Computed values

With r2SCAN, we obtain for aeschynite-type Ta2CaO6 an ε_inf of 4.55, a min ω_opt(Γ) of 49 1/cm and a highest phonon frequency at Γ with the non-analytical term correction of 906 1/cm.
With HSE06, we obtain for PbPr6O20P4 (space group No. 2) an ε_inf of 3.39, a min ω_opt(Γ) of 31 1/cm and a highest phonon frequency at Γ with the non-analytical term correction of 1173 1/cm.
With HSE06, we obtain for V4Al6Ca5O24 (space group No. 98) an ε_inf of 3.39, a min ω_opt(Γ) of 121 1/cm and a highest phonon frequency at Γ with the non-analytical term correction of 997 1/cm.
With r2SCAN, we obtain for ZrHfSr2O6 (space group No. 14) an ε_inf of 4.16, a min ω_opt(Γ) of 91 1/cm and a highest phonon frequency at Γ with the non-analytical term correction of 801 1/cm.
With HSE06, we obtain for Al7GaSc4Lu4O24 (space group No. 2) an ε_inf of 3.82, a min ω_opt(Γ) of 86 1/cm and a highest phonon frequency at Γ with the non-analytical term correction of 796 1/cm.
With r2SCAN, we obtain for CaFe2O4-type Al2MgO4 an ε_inf of 3.09, a min ω_opt(Γ) of 118 1/cm and a highest phonon frequency at Γ with the non-analytical term correction of 901 1/cm. Experimentally, Al2MgO4 (Fd-3m) has an electronic permittivity of 2.96 (square of refractive index).
Calculations on NdAsO3 (space group Pnma) with r2SCAN yield an ε_inf of 4.06, a min ω_opt(Γ) of -45 1/cm and a highest phonon frequency at Γ with the non-analytical term correction of 757 1/cm.
Calculations on BaBi6O4(PO4)4 (space group P-1) with HSE06 yield an ε_inf of 3.88, a min ω_opt(Γ) of 31 1/cm and a highest phonon frequency at Γ with the non-analytical term correction of 1136 1/cm.
Calculations on Ho2MgGeO6 (space group Pmc21) with HSE06 yield an ε_inf of 3.49, a min ω_opt(Γ) of 76 1/cm and a highest phonon frequency at Γ with the non-analytical term correction of 770 1/cm.
With r2SCAN, we obtain for NdScO3 (space group Pnma) an ε_inf of 4.53, a min ω_opt(Γ) of 91 1/cm and a highest phonon frequency at Γ with the non-analytical term correction of 670 1/cm.
With r2SCAN, we obtain for BaPa2O6 (space group Pnma) an ε_inf of 4.17, a min ω_opt(Γ) of 41 1/cm and a highest phonon frequency at Γ with the non-analytical term correction of 758 1/cm.
With r2SCAN, we obtain for TiSc2O5 (space group No. 15) an ε_inf of 4.97, a min ω_opt(Γ) of -96 1/cm and a highest phonon frequency at Γ with the non-analytical term correction of 811 1/cm.
With r2SCAN, we obtain for NaSiO4H3 (space group No. 148) an ε_inf of 2.29.
With r2SCAN, we obtain for Ta3Y2NdO12 (space group No. 15) an ε_inf of 4.30, a min ω_opt(Γ) of 82 1/cm and a highest phonon frequency at Γ with the non-analytical term correction of 827 1/cm.
With r2SCAN, we obtain for bastnäsite LaCO3F an ε_inf of 3.17, a min ω_opt(Γ) of 52 1/cm and a highest phonon frequency at Γ with the non-analytical term correction of 1568 1/cm.
With HSE06, we obtain for La6MgO4(PO4)4 (space group P-1) an ε_inf of 3.25, a min ω_opt(Γ) of 57 1/cm and a highest phonon frequency at Γ with the non-analytical term correction of 1171 1/cm.